Computed values

According to HSE06, KScO2 in R-3m has a computed energy gap of 5.4 eV. At the HSE06 level, In<sub>6</sub>Nb<sub>2</sub>Cs<sub>13</sub>As<sub>10</sub> in P-1 shows a computed energy gap of 0.4 eV. According to r2SCAN+U, Mn<sub>11</sub>ZnO<sub>16</sub> in C222 has a mass per unit volume of 4.90 g/cm3 and a signed distance to the hull of all other phases (positive above) of 0 meV/atom. According to r²SCAN, Ga<sub>16</sub>Bi<sub>8</sub>AgS<sub>31</sub> in P1 (remark: the magnetic order is undecided) has a magnetic moment per atom of 0.0 Bohr magnetons per atom. At the evGW0 level, InAlO2 in Pna21 shows a computed energy gap of 2.4 eV. According to HSE06, RhLa<sub>3</sub>O<sub>6</sub> in R-3 has a computed energy gap of 3.5 eV. According to r2SCAN+rVV10, rubidium aluminate (RbAlO<sub>2</sub>) in Fd-3m has a mass per unit volume of 3.75 g/cm3, a signed distance to the hull of all other phases (positive above) of 27 meV/atom and a cohesive energy (E<sub>coh</sub>) of 5.38 eV per atom. According to HSE06, VZn<sub>2</sub>BiO<sub>6</sub> in Pnma has a computed energy gap of 4.1 eV. Measurements on VZn2BiO6 (phase not stated) find a band gap of 2.4 eV.